Relaxed structures from a DFT study of the reaction Si-H* + SiH2(NHtBu)2 → Si-SiH2(NHtBu)* + tBuNH2 (ligand exchange on a hydrogen-ended surface) on Si(100)-(2×1), with one H on each dimer atom

They can include metastable forms, forms that only their symmetry keeps from distorting, and reference structures, such as a clean host or a free molecule. Many lattices were held, and may come from another functional. Learned potentials proposed many of the starting structures, and made any amorphous part.

A slab (8 C, 46 H, 2 N and 57 Si atoms), relaxed in r2SCAN+rVV10 with the first 32 atoms held:
113
Lattice="10.8715 0 0 0 10.8715 0 0 0 30" pbc="T T F"
H 0.806 0.806 6.005
H 6.239 0.804 6
H 1.912 1.912 6.005
H 7.35 1.914 6
H 3.524 3.524 6.005
H 8.957 3.522 6
H 4.63 4.63 6.005
H 10.068 4.632 6
H 0.804 6.239 6
H 6.242 6.242 6.005
H 7.348 7.348 6.005
H 1.914 7.35 6
H 3.522 8.957 6
H 8.959 8.959 6.005
H 4.632 10.068 6
H 10.066 10.066 6.005
Si 0 0 6.928
Si 5.436 0 6.928
Si 2.718 2.718 6.928
Si 8.154 2.718 6.928
Si 0 5.436 6.928
Si 5.436 5.436 6.928
Si 2.718 8.154 6.928
Si 8.154 8.154 6.928
Si 4.077 1.359 8.287
Si 9.513 1.359 8.287
Si 1.359 4.077 8.287
Si 6.795 4.077 8.287
Si 4.077 6.795 8.287
Si 9.513 6.795 8.287
Si 1.359 9.513 8.287
Si 6.795 9.513 8.287
Si 8.131 0.023 9.643
Si 5.461 2.694 9.641
Si 10.848 2.742 9.642
Si 8.177 5.412 9.641
Si 2.695 5.459 9.642
Si 0.022 8.131 9.642
Si 5.413 8.176 9.643
Si 2.741 10.848 9.641
Si 1.36 1.36 10.914
Si 4.079 4.076 10.913
Si 6.796 6.793 10.915
Si 9.512 9.513 10.917
Si 6.798 1.361 11.084
Si 9.511 4.076 11.083
Si 1.358 6.795 11.082
Si 4.076 9.513 11.081
Si 0 0.004 12.229
Si 2.721 2.717 12.226
Si 5.437 5.433 12.23
Si 8.154 8.151 12.231
Si 5.436 0.001 12.48
Si 8.154 2.72 12.489
Si 10.87 5.435 12.482
Si 2.717 8.154 12.481
Si 9.592 1.285 13.727
Si 4.002 1.436 13.719
Si 1.439 4 13.714
Si 6.716 4.154 13.73
Si 4.153 6.717 13.716
Si 9.435 6.869 13.726
Si 6.869 9.434 13.718
Si 1.283 9.592 13.718
Si 2.215 0.505 14.938
Si 0.519 2.211 14.935
Si 4.922 3.226 14.943
Si 3.222 4.931 14.936
Si 7.637 5.95 14.943
Si 5.934 7.65 14.938
Si 10.364 8.665 14.934
Si 8.657 10.364 14.933
H 2.596 0.127 16.33
H 0.17 2.603 16.33
H 5.285 2.849 16.34
H 2.84 5.308 16.33
H 8.005 5.583 16.342
H 5.543 8.021 16.329
H 10.743 8.292 16.333
H 8.281 10.727 16.325
H 7.811 3.129 17.112
H 9.099 1.941 17.341
H 8.272 8.21 17.652
C 8.215 2.385 17.807
H 7.475 1.593 17.949
H 7.029 9.378 18.134
H 9.932 9.896 18.124
H 9.202 4.937 18.248
H 10.506 3.753 18.466
C 7.702 8.599 18.504
H 0.352 1.093 18.693
C 9.594 4.159 18.912
H 7.1 7.777 18.905
N 9.458 10.224 18.957
C 8.565 3.045 19.138
H 6.875 4.408 19.109
H 10.138 7.611 19.279
C 8.645 9.162 19.568
Si 10.173 0.73 19.687
C 7.298 3.634 19.757
H 6.547 2.854 19.908
H 9.862 4.63 19.863
N 9.107 2.026 20.051
C 9.547 8.04 20.095
H 7.194 10.568 20.361
H 8.957 7.234 20.544
H 7.519 4.09 20.728
C 7.826 9.749 20.715
H 10.238 8.428 20.849
H 10.791 0.447 21.013
H 9.179 2.376 20.998
H 7.191 8.976 21.154
H 8.474 10.139 21.506

A slab (8 C, 46 H, 2 N and 57 Si atoms), relaxed in r2SCAN+rVV10 with the first 32 atoms held:
113
Lattice="10.8715 0 0 0 10.8715 0 0 0 30" pbc="T T F"
H 0.806 0.806 6.005
H 6.239 0.804 6
H 1.912 1.912 6.005
H 7.35 1.914 6
H 3.524 3.524 6.005
H 8.957 3.522 6
H 4.63 4.63 6.005
H 10.068 4.632 6
H 0.804 6.239 6
H 6.242 6.242 6.005
H 7.348 7.348 6.005
H 1.914 7.35 6
H 3.522 8.957 6
H 8.959 8.959 6.005
H 4.632 10.068 6
H 10.066 10.066 6.005
Si 0 0 6.928
Si 5.436 0 6.928
Si 2.718 2.718 6.928
Si 8.154 2.718 6.928
Si 0 5.436 6.928
Si 5.436 5.436 6.928
Si 2.718 8.154 6.928
Si 8.154 8.154 6.928
Si 4.077 1.359 8.287
Si 9.513 1.359 8.287
Si 1.359 4.077 8.287
Si 6.795 4.077 8.287
Si 4.077 6.795 8.287
Si 9.513 6.795 8.287
Si 1.359 9.513 8.287
Si 6.795 9.513 8.287
Si 8.127 0.024 9.641
Si 5.457 2.695 9.642
Si 10.851 2.741 9.642
Si 8.177 5.413 9.642
Si 2.695 5.457 9.643
Si 0.023 8.13 9.641
Si 5.412 8.181 9.641
Si 2.741 10.849 9.643
Si 1.362 1.361 10.919
Si 4.074 4.072 10.918
Si 6.795 6.801 10.911
Si 9.509 9.512 10.911
Si 6.79 1.358 11.083
Si 9.515 4.076 11.08
Si 1.361 6.795 11.081
Si 4.077 9.515 11.084
Si 10.866 0.001 12.223
Si 2.723 2.712 12.244
Si 5.433 5.443 12.217
Si 8.153 8.156 12.23
Si 5.431 0.003 12.492
Si 8.152 2.718 12.474
Si 0.004 5.435 12.481
Si 2.718 8.155 12.481
Si 9.586 1.285 13.716
Si 1.438 4.003 13.727
Si 6.718 4.159 13.698
Si 4.154 6.718 13.718
Si 9.439 6.87 13.718
Si 6.869 9.436 13.724
Si 1.278 9.593 13.712
Si 4 1.431 13.752
Si 2.189 0.505 14.947
Si 0.498 2.214 14.937
Si 4.944 3.238 14.932
Si 3.232 4.93 14.943
Si 7.65 5.936 14.928
Si 5.951 7.637 14.929
Si 10.369 8.659 14.934
Si 8.667 10.36 14.931
H 2.494 0.098 16.348
H 0.113 2.586 16.332
H 5.388 2.903 16.312
H 2.86 5.311 16.338
H 8.02 5.556 16.324
H 5.585 7.998 16.327
H 10.747 8.288 16.33
H 8.309 10.726 16.336
H 5.011 0.029 16.698
H 3.55 8.562 17.402
H 7.097 0.852 17.719
H 3.92 1.864 17.894
Si 4.811 0.677 18.031
H 7.855 3.298 18.012
C 3.197 8.364 18.419
H 5.911 8.919 18.376
N 6.427 1.045 18.454
H 6.233 3.765 18.545
H 2.143 8.658 18.471
H 3.261 7.287 18.604
C 7.188 3.346 18.879
H 9.014 1.299 19.083
N 3.93 10.599 19.154
H 3.004 0.087 19.352
C 5.488 8.729 19.367
C 4.025 9.16 19.437
C 6.98 1.947 19.472
H 7.629 4.029 19.612
H 5.573 7.658 19.567
C 8.325 1.382 19.931
H 6.088 9.277 20.097
H 8.192 0.386 20.361
H 5.049 2.425 20.354
C 6.022 2.026 20.658
H 8.789 2.031 20.68
C 3.485 8.909 20.845
H 2.443 9.238 20.921
H 5.858 1.037 21.092
H 3.52 7.845 21.095
H 6.431 2.688 21.425
H 4.072 9.463 21.582

A slab (8 C, 46 H, 2 N and 57 Si atoms), relaxed in r2SCAN+rVV10 with the first 32 atoms held:
113
Lattice="10.8715 0 0 0 10.8715 0 0 0 30" pbc="T T F"
H 0.806 0.806 6.006
H 6.239 0.804 6
H 1.912 1.912 6.006
H 7.35 1.914 6
H 3.524 3.524 6.006
H 8.957 3.522 6
H 4.63 4.63 6.006
H 10.068 4.632 6
H 0.804 6.239 6
H 6.242 6.242 6.006
H 7.348 7.348 6.006
H 1.914 7.35 6
H 3.522 8.957 6
H 8.959 8.959 6.006
H 4.632 10.068 6
H 10.066 10.066 6.006
Si 0 0 6.928
Si 5.436 0 6.928
Si 2.718 2.718 6.928
Si 8.154 2.718 6.928
Si 0 5.436 6.928
Si 5.436 5.436 6.928
Si 2.718 8.154 6.928
Si 8.154 8.154 6.928
Si 4.077 1.359 8.287
Si 9.513 1.359 8.287
Si 1.359 4.077 8.287
Si 6.795 4.077 8.287
Si 4.077 6.795 8.287
Si 9.513 6.795 8.287
Si 1.359 9.513 8.287
Si 6.795 9.513 8.287
Si 8.13 0.024 9.643
Si 5.46 2.695 9.644
Si 10.848 2.741 9.641
Si 8.177 5.412 9.641
Si 2.695 5.458 9.642
Si 0.023 8.131 9.643
Si 5.413 8.178 9.641
Si 2.741 10.85 9.642
Si 1.358 1.36 10.915
Si 4.077 4.077 10.916
Si 6.797 6.797 10.912
Si 9.511 9.513 10.917
Si 6.797 1.36 11.085
Si 9.511 4.074 11.082
Si 1.359 6.794 11.082
Si 4.079 9.515 11.08
Si 10.867 0.005 12.23
Si 2.718 2.716 12.23
Si 5.437 5.44 12.225
Si 8.152 8.153 12.23
Si 5.439 0 12.484
Si 8.156 2.716 12.49
Si 10.868 5.432 12.478
Si 2.721 8.156 12.475
Si 9.588 1.279 13.737
Si 4.003 1.435 13.722
Si 1.429 3.997 13.718
Si 6.719 4.16 13.718
Si 4.156 6.725 13.715
Si 9.436 6.867 13.718
Si 6.872 9.434 13.725
Si 1.283 9.588 13.709
Si 2.215 0.497 14.931
Si 0.515 2.205 14.948
Si 4.914 3.247 14.918
Si 3.214 4.941 14.923
Si 7.645 5.946 14.941
Si 5.941 7.648 14.943
Si 10.375 8.653 14.929
Si 8.669 10.344 14.94
H 2.601 0.101 16.317
H 0.158 2.584 16.349
H 5.269 2.915 16.324
H 2.846 5.308 16.324
H 8.022 5.568 16.335
H 5.564 8.021 16.338
H 10.755 8.282 16.326
H 8.307 10.677 16.346
H 5.805 0.427 16.627
H 8.019 2.054 16.92
H 3.976 1.758 17.697
C 7.839 2.551 17.878
H 6.815 2.939 17.882
H 8.52 3.403 17.954
Si 5.68 0.227 18.098
H 9.744 0.591 18.112
H 5.373 9.671 18.392
H 1.715 0.776 18.509
N 4.398 1.299 18.496
N 7.172 0.435 18.912
C 9.51 1.106 19.048
C 8.061 1.597 19.048
H 2.508 3.122 19.023
H 10.206 1.941 19.169
H 2.592 10.25 19.153
C 2.274 0.402 19.372
H 7.435 10.551 19.531
C 3.49 1.293 19.652
H 9.681 0.406 19.873
C 3.024 2.727 19.906
H 3.877 3.376 20.119
H 1.594 0.38 20.23
C 7.775 2.341 20.358
H 6.756 2.737 20.35
H 8.469 3.176 20.497
H 2.328 2.77 20.749
H 4.562 10.601 20.72
C 4.23 0.761 20.877
H 5.105 1.371 21.105
H 7.876 1.665 21.214
H 3.565 0.766 21.745

A slab (4 C, 35 H, 1 N and 57 Si atoms), relaxed in r2SCAN+rVV10 with the first 32 atoms held:
97
Lattice="10.8715 0 0 0 10.8715 0 0 0 30" pbc="T T F"
H 0.806 0.806 6.005
H 6.239 0.804 6
H 1.912 1.912 6.005
H 7.35 1.914 6
H 3.524 3.524 6.005
H 8.957 3.522 6
H 4.63 4.63 6.005
H 10.068 4.632 6
H 0.804 6.239 6
H 6.242 6.242 6.005
H 7.348 7.348 6.005
H 1.914 7.35 6
H 3.522 8.957 6
H 8.959 8.959 6.005
H 4.632 10.068 6
H 10.066 10.066 6.005
Si 0 0 6.928
Si 5.436 0 6.928
Si 2.718 2.718 6.928
Si 8.154 2.718 6.928
Si 0 5.436 6.928
Si 5.436 5.436 6.928
Si 2.718 8.154 6.928
Si 8.154 8.154 6.928
Si 4.077 1.359 8.287
Si 9.513 1.359 8.287
Si 1.359 4.077 8.287
Si 6.795 4.077 8.287
Si 4.077 6.795 8.287
Si 9.513 6.795 8.287
Si 1.359 9.513 8.287
Si 6.795 9.513 8.287
Si 8.13 0.023 9.643
Si 5.459 2.692 9.641
Si 10.849 2.741 9.642
Si 8.177 5.413 9.642
Si 2.694 5.459 9.642
Si 0.021 8.131 9.641
Si 5.414 8.177 9.643
Si 2.745 10.848 9.64
Si 1.365 1.359 10.91
Si 4.076 4.072 10.913
Si 6.797 6.795 10.916
Si 9.51 9.512 10.916
Si 6.793 1.359 11.084
Si 9.51 4.076 11.082
Si 1.356 6.796 11.08
Si 4.08 9.514 11.083
Si 2.719 2.717 12.231
Si 5.44 5.428 12.223
Si 8.15 8.156 12.236
Si 0.008 10.87 12.218
Si 5.435 0.002 12.49
Si 8.153 2.716 12.484
Si 10.868 5.438 12.48
Si 2.715 8.157 12.477
Si 9.596 1.274 13.703
Si 3.997 1.437 13.73
Si 1.431 4.001 13.717
Si 6.715 4.149 13.726
Si 4.147 6.711 13.701
Si 9.435 6.873 13.725
Si 6.877 9.445 13.733
Si 1.28 9.592 13.72
Si 2.202 0.51 14.943
Si 0.5 2.213 14.933
Si 4.919 3.232 14.945
Si 3.219 4.934 14.931
Si 7.645 5.94 14.939
Si 5.935 7.634 14.915
Si 10.362 8.666 14.94
Si 8.671 10.378 14.954
H 2.569 0.134 16.34
H 0.118 2.596 16.324
H 5.28 2.874 16.347
H 2.845 5.322 16.324
H 8.008 5.575 16.341
H 5.521 7.974 16.312
H 10.746 8.29 16.332
H 7.4 1.579 16.901
Si 8.123 0.281 17.087
H 6.885 9.18 17.28
H 9.366 0.624 17.832
H 4.483 9.963 17.83
N 7.2 9.936 17.875
H 5.064 0.752 18.034
C 4.938 10.662 18.54
H 5.671 8.044 18.987
C 6.291 10.122 19.02
H 4.242 10.801 19.374
H 7.074 1.214 19.537
C 6.099 8.764 19.692
C 6.928 0.232 19.999
H 7.058 8.371 20.04
H 7.899 10.735 20.341
H 5.42 8.842 20.545
H 6.283 0.373 20.869

A slab (4 C, 35 H, 1 N and 57 Si atoms), relaxed in r2SCAN+rVV10 with the first 32 atoms held:
97
Lattice="10.8715 0 0 0 10.8715 0 0 0 30" pbc="T T F"
H 0.806 0.806 6.005
H 6.239 0.804 6
H 1.912 1.912 6.005
H 7.35 1.914 6
H 3.524 3.524 6.005
H 8.957 3.522 6
H 4.63 4.63 6.005
H 10.068 4.632 6
H 0.804 6.239 6
H 6.242 6.242 6.005
H 7.348 7.348 6.005
H 1.914 7.35 6
H 3.522 8.957 6
H 8.959 8.959 6.005
H 4.632 10.068 6
H 10.066 10.066 6.005
Si 0 0 6.928
Si 5.436 0 6.928
Si 2.718 2.718 6.928
Si 8.154 2.718 6.928
Si 0 5.436 6.928
Si 5.436 5.436 6.928
Si 2.718 8.154 6.928
Si 8.154 8.154 6.928
Si 4.077 1.359 8.287
Si 9.513 1.359 8.287
Si 1.359 4.077 8.287
Si 6.795 4.077 8.287
Si 4.077 6.795 8.287
Si 9.513 6.795 8.287
Si 1.359 9.513 8.287
Si 6.795 9.513 8.287
Si 8.13 0.023 9.642
Si 5.46 2.694 9.643
Si 10.847 2.742 9.639
Si 8.176 5.414 9.643
Si 2.695 5.459 9.642
Si 0.022 8.131 9.643
Si 5.413 8.176 9.642
Si 2.744 10.847 9.641
Si 1.359 1.359 10.906
Si 4.078 4.077 10.915
Si 6.796 6.797 10.917
Si 9.51 9.512 10.917
Si 6.795 1.358 11.084
Si 9.51 4.075 11.081
Si 1.36 6.796 11.081
Si 4.08 9.511 11.082
Si 0.006 -0.001 12.221
Si 2.712 2.719 12.222
Si 5.439 5.434 12.23
Si 8.146 8.162 12.236
Si 8.155 2.715 12.485
Si 10.869 5.435 12.477
Si 2.72 8.154 12.482
Si 5.438 10.869 12.486
Si 9.597 1.275 13.712
Si 3.991 1.433 13.708
Si 1.432 4 13.717
Si 6.716 4.149 13.727
Si 4.157 6.718 13.72
Si 9.433 6.871 13.713
Si 6.873 9.443 13.743
Si 1.282 9.59 13.717
Si 2.21 0.506 14.937
Si 0.508 2.208 14.934
Si 4.912 3.22 14.926
Si 3.221 4.931 14.932
Si 7.648 5.945 14.936
Si 5.941 7.645 14.949
Si 10.358 8.663 14.924
Si 8.664 10.378 14.963
H 2.59 0.132 16.332
H 0.13 2.583 16.328
H 5.264 2.819 16.315
H 2.849 5.304 16.33
H 8.041 5.573 16.329
H 5.558 8.006 16.345
H 10.738 8.283 16.318
H 7.721 2.197 16.655
Si 8.464 0.042 17.233
N 7.747 1.591 17.466
H 9.862 10.819 17.76
H 6.824 4.089 17.874
H 7.702 9.84 17.928
H 9.343 3.754 17.99
C 7.84 2.369 18.723
H 5.747 2.937 18.683
C 6.728 3.415 18.731
H 10.012 2.332 18.808
C 9.201 3.065 18.828
H 6.78 4.022 19.64
H 6.691 0.897 19.826
H 9.278 3.64 19.757
H 8.448 0.667 19.944
C 7.65 1.416 19.9
H 7.673 1.974 20.84

A slab (4 C, 35 H, 1 N and 57 Si atoms), relaxed in r2SCAN+rVV10 with the first 32 atoms held:
97
Lattice="10.8715 0 0 0 10.8715 0 0 0 30" pbc="T T F"
H 0.806 0.806 6.005
H 6.239 0.804 6
H 1.912 1.912 6.005
H 7.35 1.914 6
H 3.524 3.524 6.005
H 8.957 3.522 6
H 4.63 4.63 6.005
H 10.068 4.632 6
H 0.804 6.239 6
H 6.242 6.242 6.005
H 7.348 7.348 6.005
H 1.914 7.35 6
H 3.522 8.957 6
H 8.959 8.959 6.005
H 4.632 10.068 6
H 10.066 10.066 6.005
Si 0 0 6.928
Si 5.436 0 6.928
Si 2.718 2.718 6.928
Si 8.154 2.718 6.928
Si 0 5.436 6.928
Si 5.436 5.436 6.928
Si 2.718 8.154 6.928
Si 8.154 8.154 6.928
Si 4.077 1.359 8.287
Si 9.513 1.359 8.287
Si 1.359 4.077 8.287
Si 6.795 4.077 8.287
Si 4.077 6.795 8.287
Si 9.513 6.795 8.287
Si 1.359 9.513 8.287
Si 6.795 9.513 8.287
Si 8.129 0.023 9.642
Si 5.458 2.694 9.641
Si 10.849 2.742 9.643
Si 8.177 5.414 9.642
Si 2.695 5.459 9.643
Si 0.022 8.13 9.641
Si 5.413 8.176 9.644
Si 2.745 10.847 9.639
Si 1.367 1.361 10.908
Si 4.076 4.074 10.916
Si 6.796 6.795 10.918
Si 9.51 9.51 10.913
Si 6.792 1.36 11.082
Si 9.511 4.079 11.083
Si 1.357 6.795 11.082
Si 4.076 9.512 11.084
Si 2.718 2.717 12.233
Si 5.439 5.429 12.229
Si 8.15 8.157 12.236
Si 0.01 10.869 12.21
Si 5.431 0.003 12.485
Si 8.152 2.718 12.48
Si 10.869 5.44 12.485
Si 2.713 8.155 12.483
Si 9.596 1.272 13.688
Si 3.998 1.435 13.73
Si 1.431 4 13.723
Si 6.717 4.147 13.728
Si 4.149 6.712 13.712
Si 9.434 6.878 13.728
Si 6.871 9.447 13.727
Si 1.274 9.592 13.72
Si 2.201 0.507 14.938
Si 0.496 2.207 14.93
Si 4.927 3.223 14.949
Si 3.224 4.927 14.938
Si 7.647 5.939 14.941
Si 5.942 7.638 14.924
Si 10.349 8.679 14.945
Si 8.654 10.393 14.947
H 2.566 0.124 16.333
H 0.105 2.579 16.323
H 5.297 2.851 16.347
H 2.849 5.313 16.331
H 8.014 5.573 16.341
H 5.545 7.984 16.325
H 10.732 8.305 16.339
H 7.961 1.906 16.848
Si 8.108 0.432 17.032
H 6.342 9.755 17.109
N 6.652 10.588 17.594
H 9.28 0.266 17.947
H 4.138 0.373 18.281
H 4.36 9.493 18.429
H 5.987 1.956 18.905
C 4.596 10.46 18.887
C 6.108 10.663 18.963
H 6.526 8.585 19.438
C 6.413 1.173 19.537
H 7.492 1.342 19.618
C 6.741 9.579 19.843
H 7.827 9.704 19.881
H 4.15 10.478 19.886
H 5.99 1.266 20.54
H 6.354 9.622 20.866

A slab (4 C, 35 H, 1 N and 57 Si atoms), relaxed in r2SCAN+rVV10 with the first 32 atoms held:
97
Lattice="10.8715 0 0 0 10.8715 0 0 0 30" pbc="T T F"
H 0.806 0.806 6.006
H 6.239 0.804 6
H 1.912 1.912 6.006
H 7.35 1.914 6
H 3.524 3.524 6.006
H 8.957 3.522 6
H 4.63 4.63 6.006
H 10.068 4.632 6
H 0.804 6.239 6
H 6.242 6.242 6.006
H 7.348 7.348 6.006
H 1.914 7.35 6
H 3.522 8.957 6
H 8.959 8.959 6.006
H 4.632 10.068 6
H 10.066 10.066 6.006
Si 0 0 6.928
Si 5.436 0 6.928
Si 2.718 2.718 6.928
Si 8.154 2.718 6.928
Si 0 5.436 6.928
Si 5.436 5.436 6.928
Si 2.718 8.154 6.928
Si 8.154 8.154 6.928
Si 4.077 1.359 8.287
Si 9.513 1.359 8.287
Si 1.359 4.077 8.287
Si 6.795 4.077 8.287
Si 4.077 6.795 8.287
Si 9.513 6.795 8.287
Si 1.359 9.513 8.287
Si 6.795 9.513 8.287
Si 8.129 0.024 9.642
Si 5.458 2.695 9.642
Si 10.849 2.743 9.644
Si 8.177 5.414 9.643
Si 2.695 5.459 9.643
Si 0.021 8.13 9.642
Si 5.413 8.177 9.645
Si 2.745 10.848 9.64
Si 1.367 1.361 10.91
Si 4.076 4.075 10.916
Si 6.796 6.795 10.92
Si 9.508 9.51 10.913
Si 6.792 1.36 11.082
Si 9.511 4.079 11.084
Si 1.357 6.795 11.082
Si 4.076 9.512 11.085
Si 2.719 2.717 12.235
Si 5.439 5.429 12.23
Si 8.15 8.157 12.238
Si 0.007 10.869 12.21
Si 5.432 0.002 12.487
Si 8.151 2.718 12.481
Si 10.869 5.441 12.486
Si 2.713 8.154 12.483
Si 9.594 1.272 13.69
Si 3.998 1.435 13.732
Si 1.432 4.001 13.724
Si 6.716 4.147 13.729
Si 4.149 6.712 13.714
Si 9.434 6.879 13.731
Si 6.872 9.447 13.73
Si 1.271 9.591 13.717
Si 2.197 0.507 14.933
Si 0.495 2.208 14.929
Si 3.224 4.927 14.941
Si 7.646 5.938 14.942
Si 5.941 7.637 14.926
Si 10.35 8.68 14.948
Si 4.927 3.222 14.952
Si 8.653 10.394 14.953
H 2.55 0.12 16.328
H 0.111 2.577 16.324
H 5.298 2.849 16.348
H 2.85 5.315 16.334
H 8.013 5.569 16.342
H 5.546 7.981 16.329
H 10.741 8.305 16.34
H 7.997 1.919 16.855
Si 8.071 0.439 17.03
H 6.25 9.828 17.018
N 6.555 10.66 17.51
H 9.186 0.213 18.001
H 4.033 0.519 18.092
H 4.196 9.632 18.229
C 4.441 10.586 18.709
H 5.886 2.043 18.798
C 5.952 10.747 18.854
H 6.292 8.659 19.337
C 6.264 1.247 19.446
H 7.342 1.391 19.578
H 3.95 10.608 19.686
C 6.511 9.645 19.759
H 7.596 9.74 19.855
H 5.798 1.347 20.429
H 6.072 9.692 20.76

A slab (4 C, 35 H, 1 N and 57 Si atoms), relaxed in r2SCAN+rVV10 with the first 32 atoms held:
97
Lattice="10.8715 0 0 0 10.8715 0 0 0 30" pbc="T T F"
H 0.806 0.806 6.005
H 6.239 0.804 6
H 1.912 1.912 6.005
H 7.35 1.914 6
H 3.524 3.524 6.005
H 8.957 3.522 6
H 4.63 4.63 6.005
H 10.068 4.632 6
H 0.804 6.239 6
H 6.242 6.242 6.005
H 7.348 7.348 6.005
H 1.914 7.35 6
H 3.522 8.957 6
H 8.959 8.959 6.005
H 4.632 10.068 6
H 10.066 10.066 6.005
Si 0 0 6.928
Si 5.436 0 6.928
Si 2.718 2.718 6.928
Si 8.154 2.718 6.928
Si 0 5.436 6.928
Si 5.436 5.436 6.928
Si 2.718 8.154 6.928
Si 8.154 8.154 6.928
Si 4.077 1.359 8.287
Si 9.513 1.359 8.287
Si 1.359 4.077 8.287
Si 6.795 4.077 8.287
Si 4.077 6.795 8.287
Si 9.513 6.795 8.287
Si 1.359 9.513 8.287
Si 6.795 9.513 8.287
Si 8.132 0.023 9.644
Si 5.466 2.689 9.637
Si 10.849 2.74 9.644
Si 8.178 5.409 9.642
Si 2.693 5.461 9.64
Si 0.019 8.137 9.641
Si 5.413 8.177 9.643
Si 2.739 10.848 9.644
Si 1.353 1.354 10.921
Si 4.083 4.072 10.897
Si 6.798 6.794 10.912
Si 9.511 9.516 10.925
Si 6.799 1.358 11.086
Si 9.51 4.071 11.086
Si 1.355 6.802 11.075
Si 4.079 9.515 11.084
Si 2.732 2.714 12.209
Si 5.437 5.428 12.213
Si 8.152 8.152 12.234
Si 10.86 0.005 12.252
Si 8.155 2.712 12.498
Si 10.867 5.443 12.471
Si 2.711 8.16 12.478
Si 5.445 10.868 12.487
Si 4.008 1.439 13.715
Si 1.45 4.011 13.677
Si 6.714 4.156 13.719
Si 4.151 6.714 13.691
Si 9.435 6.872 13.726
Si 6.888 9.441 13.731
Si 1.281 9.594 13.733
Si 9.579 1.278 13.766
Si 2.218 0.521 14.934
Si 0.531 2.242 14.908
Si 4.923 3.234 14.935
Si 3.222 4.935 14.917
Si 7.638 5.947 14.937
Si 5.924 7.641 14.918
Si 10.362 8.661 14.949
Si 8.656 10.362 15.021
H 2.597 0.159 16.333
H 0.213 2.702 16.286
H 5.289 2.872 16.336
H 2.829 5.312 16.308
H 8.007 5.568 16.335
H 5.48 7.967 16.302
H 10.753 8.261 16.336
H 6.629 0.722 17.036
H 8.935 2.208 17.168
Si 7.7 10.57 17.182
H 0.034 0.482 17.319
H 7.081 9.239 17.406
C 9.008 2.317 18.256
C 0.072 0.706 18.389
H 0.779 1.528 18.538
H 9.672 3.162 18.453
H 8.013 2.555 18.643
N 8.621 10.819 18.612
C 9.546 1.048 18.911
H 0.463 10.692 18.901
H 8.892 9.963 19.083
C 9.599 1.238 20.427
H 10.295 2.039 20.692
H 8.61 1.488 20.818
H 9.94 0.321 20.917

A slab (8 C, 46 H, 2 N and 57 Si atoms), relaxed in r2SCAN+rVV10 with the first 32 atoms held:
113
Lattice="10.8715 0 0 0 10.8715 0 0 0 30" pbc="T T F"
H 0.806 0.806 6.005
H 6.239 0.804 6
H 1.912 1.912 6.005
H 7.35 1.914 6
H 3.524 3.524 6.005
H 8.957 3.522 6
H 4.63 4.63 6.005
H 10.068 4.632 6
H 0.804 6.239 6
H 6.242 6.242 6.005
H 7.348 7.348 6.005
H 1.914 7.35 6
H 3.522 8.957 6
H 8.959 8.959 6.005
H 4.632 10.068 6
H 10.066 10.066 6.005
Si 0 0 6.928
Si 5.436 0 6.928
Si 2.718 2.718 6.928
Si 8.154 2.718 6.928
Si 0 5.436 6.928
Si 5.436 5.436 6.928
Si 2.718 8.154 6.928
Si 8.154 8.154 6.928
Si 4.077 1.359 8.287
Si 9.513 1.359 8.287
Si 1.359 4.077 8.287
Si 6.795 4.077 8.287
Si 4.077 6.795 8.287
Si 9.513 6.795 8.287
Si 1.359 9.513 8.287
Si 6.795 9.513 8.287
Si 8.132 0.023 9.642
Si 5.462 2.694 9.64
Si 10.847 2.74 9.642
Si 8.177 5.41 9.641
Si 2.694 5.462 9.641
Si 0.022 8.133 9.642
Si 5.412 8.175 9.642
Si 2.741 10.847 9.641
Si 1.356 1.355 10.914
Si 4.08 4.08 10.908
Si 6.796 6.792 10.913
Si 9.512 9.513 10.918
Si 6.798 1.359 11.082
Si 9.511 4.074 11.082
Si 1.359 6.8 11.081
Si 4.075 9.511 11.081
Si 10.868 0.001 12.239
Si 2.719 2.722 12.213
Si 5.436 5.436 12.229
Si 8.152 8.151 12.226
Si 8.154 2.716 12.489
Si 10.868 5.44 12.474
Si 2.715 8.158 12.487
Si 5.437 10.869 12.475
Si 9.584 1.278 13.737
Si 3.999 1.438 13.701
Si 1.438 4.006 13.699
Si 6.715 4.152 13.725
Si 4.152 6.718 13.721
Si 9.436 6.872 13.718
Si 6.871 9.434 13.716
Si 1.277 9.59 13.733
Si 2.218 0.517 14.929
Si 0.518 2.223 14.921
Si 4.916 3.223 14.93
Si 3.219 4.928 14.931
Si 7.647 5.943 14.936
Si 5.943 7.645 14.937
Si 10.359 8.655 14.949
Si 8.652 10.354 14.95
H 2.632 0.155 16.315
H 0.166 2.663 16.304
H 5.269 2.837 16.328
H 2.837 5.295 16.328
H 8.028 5.569 16.333
H 5.567 8.012 16.335
H 10.733 8.256 16.336
H 8.252 10.719 16.339
H 0.136 0.086 17.178
H 9.532 2.078 17.621
H 7.417 3.177 17.8
H 1.876 1.831 17.952
H 6.738 1.565 18.081
N 9.396 1.49 18.433
Si 10.438 0.141 18.555
C 7.166 2.443 18.574
H 3.159 10.619 18.565
H 9.707 9.754 18.85
C 1.938 2.154 18.995
H 2.847 2.752 19.103
H 1.075 2.79 19.209
H 6.406 2.889 19.223
H 9.296 4.039 19.319
C 8.415 2.052 19.367
C 3.213 0.095 19.6
H 4.141 0.661 19.728
N 0.763 0.156 19.786
H 7.616 0.116 19.943
C 1.988 0.954 19.937
C 8.996 3.29 20.06
H 3.259 10.087 20.252
C 8.052 1.002 20.413
H 0.768 10.212 20.387
H 9.878 3.015 20.645
H 8.263 3.75 20.731
H 8.935 0.694 20.983
H 7.323 1.412 21.117
C 2.09 1.439 21.385
H 3.009 2.012 21.542
H 1.234 2.072 21.637
H 2.1 0.589 22.075
